DFT results

r2SCAN on r2SCAN+rVV10 geometries run on amorphous SiBCN containing 8 atomic percent hydrogen (modeled as Si28B24N54C8H10), one Kr atom, at the minimum-energy site of one simulation cell, centre 2.92 Å from the closest atom of the guest-free glass, closest contact Kr···H = 2.93 Å (remark: not checked against measurements; the glass is a bond-switching model) finished: energy of solution from the gas phase (negative if energetically favourable) = -0.16 eV
optB86b-vdW on r2SCAN geometries run on tetragonal titanium trialuminide (TiAl3) (I4/mmm, no. 139), point defect Fe_{Al}, most stable of the symmetry-inequivalent sites, chemical-potential limits from the pure elements or the onset of spontaneous vacancies, other compounds neglected (remark: not checked against measurements) finished: E_sol(Fe), Ti-rich, μ_Fe = E_bulk(Fe) = 0.69 eV, E_sol(Fe), Al-rich, μ_Fe = E_bulk(Fe) = 1.23 eV
PBEsol on r2SCAN geometries run on hexagonal pentatitanium trisilicide (Ti5Si3) (P63/mcm, no. 193), point defect Co_{Si}, rich limits from the elemental reference phases or the onset of spontaneous vacancy formation, neglecting secondary compound phases (remark: not checked against measurements) finished: E_sol(Co), Ti-rich, μ_Co = E_bulk(Co) = -0.19 eV, E_sol(Co), Si-rich, μ_Co = E_bulk(Co) = 2.04 eV
PBE0-D3(BJ) on r2SCAN+rVV10 geometries run on bond-switching model of amorphous SiO2 at normal density, one H2 molecule, at the minimum-energy site of one simulation cell, centre 3.09 Å from the closest atom of the guest-free glass, closest contact H···O = 2.74 Å (remark: not checked against measurements; the glass is a bond-switching model) finished: energy of solution from the gas phase (negative if energetically favourable) = -0.17 eV
PBEsol on r2SCAN geometries run on tetragonal dititanium nitride (Ti2N) (P42/mnm, no. 136), point defect Au_{Ti}, rich limits from the elemental reference phases or the onset of spontaneous vacancy formation, neglecting secondary compound phases (remark: not checked against measurements) finished: E_sol(Au), Ti-rich, μ_Au = E_bulk(Au) = 4.04 eV, E_sol(Au), N-rich, μ_Au = E_bulk(Au) = 1.83 eV
PBEsol on r2SCAN geometries run on orthorhombic titanium disilicide (TiSi2) (Fddd, no. 70), point defect Zn_{Si} (remark: not checked against measurements) finished: Zn impurity formation energy, referenced to bulk Zn and bulk Si = 1.30 eV
optB86b-vdW on r2SCAN geometries run on orthorhombic nickel monosilicide (NiSi) (Pnma, no. 62), point defect Ti_{Ni} (remark: not checked against measurements) finished: Ti impurity formation energy, referenced to bulk Ti and bulk Ni = 1.24 eV
PBEsol on r2SCAN geometries run on trigonal ditantalum nitride (Ta2N) (P-31m, no. 162), point defect Co_{Ta}, rich limits from the elemental reference phases or the onset of spontaneous vacancy formation, neglecting secondary compound phases (remark: not checked against measurements) finished: E_sol(Co), Ta-rich, μ_Co = E_bulk(Co) = 2.43 eV, E_sol(Co), N-rich, μ_Co = E_bulk(Co) = 0.84 eV
DD-PBE0 on r2SCAN geometries run on single La atom inserted into an amorphous SiN:H network with 20 at.% H, q = +2, midgap Fermi level, mean over the most stable site in each supercell (remark: not checked against measurements; the glass is a bond-switching model; charge or spin leaves the guest in some cells; the guest binds to a flaw of the glass in some cells; this method may prefer other sites) finished: solution energy referenced to the isolated La atom = -4.96 eV
r2SCAN+rVV10 run on p-OSG (SiCOH) with 2 CH3 per 3 Si (cell composition Si27C18O45H54), one He atom, at the minimum-energy site of one simulation cell, centre 3.29 Å from the closest atom of the guest-free glass, closest contact He···O = 3.29 Å (remark: not checked against measurements; the glass is a bond-switching model) finished: energy of solution from the gas phase (negative if energetically favourable) = -0.02 eV, ΔZPE of dissolution = 0.01 eV
PBEsol on r2SCAN geometries run on silver interstitial in amorphous SiO2, q = -1, midgap Fermi level, mean over the most stable site in each supercell (remark: not checked against measurements; a learned potential made the glass) finished: formation energy in the Ag-rich limit (bulk Ag reference) = 4.34 eV, solution energy referenced to the isolated Ag atom = 1.25 eV
PBE0-D3(BJ) on r2SCAN+rVV10 geometries run on phosphosilicate glass with one P to eight Si (modelled as Si32P4O74), one Kr atom, at one cell's lowest site, centred 3.29 Å from the nearest atom of the undisturbed glass, closest contact Kr to O 3.32 Å (remark: not checked against measurements; the glass is a bond-switching model) finished: energy of solution from the gas phase (negative if energetically favourable) = -0.32 eV
RPBE on rescaled r2SCAN geometries run on cubic rhodium (Rh) (Fm-3m, no. 225), point defect Br_{i}, ground-state configuration, Br adjacent to 6 Rh, Br2 gas as the Br reservoir (remark: not checked against measurements; the small cell strains the interstitial, raising its energy) finished: heat of solution without zero-point correction = 6.83 eV, heat of solution with the ZPE correction calculated in r2SCAN = 6.87 eV
PBEsol on r2SCAN geometries run on zinc interstitial in amorphous SiO2, q = 0, average of the lowest-energy sites of the cells (remark: not checked against measurements; a learned potential made the glass) finished: formation energy in the Zn-rich limit (bulk Zn reference) = 1.54 eV, solution energy referenced to the isolated Zn atom = -0.04 eV
RPBE on rescaled r2SCAN geometries run on cubic titanium nitride (TiN) (Fm-3m, no. 225), F at a vacancy trap on the N sublattice, F adjacent to 6 Ti and 12 N, including the cost of creating the vacancy, HF as F source with H2 as by-product, elemental reservoir for the removed N (remark: not checked against measurements) finished: heat of solution without zero-point correction = 2.13 eV, heat of solution with the ZPE correction calculated in r2SCAN = 2.07 eV
PBE0-D3(BJ) on r2SCAN+rVV10 geometries run on fluorosilicate glass (SiOF) with 7% F (modelled as Si36F8O68), one Ne atom, at one cell's lowest site, centred 2.92 Å from the nearest atom of the undisturbed glass, closest contact Ne to O 2.94 Å (remark: not checked against measurements; the glass is a bond-switching model) finished: energy of solution from the gas phase (negative if energetically favourable) = -0.06 eV